amorphous InGaZnO4 of low density (4.75 g/cm³), In atom (bonded to 5 O; 3.15 Å from the defect) at an O vacancy holding two H (charge 0; as two H on metals; the missing O was bonded to 2 In, 1 Ga and 1 Zn; nearest metals Zn at 2.0 Å, Ga at 2.4 Å, In at 2.5 Å, In at 2.5 Å and Ga at 3.3 Å) by HSE06 on r2SCAN geometries (remark: such values missed their lab check, which had only other elements; a learned potential made the glass; the sign means little, as η is near 1) => ¹¹⁵In NQCC (C_Q) -79 MHz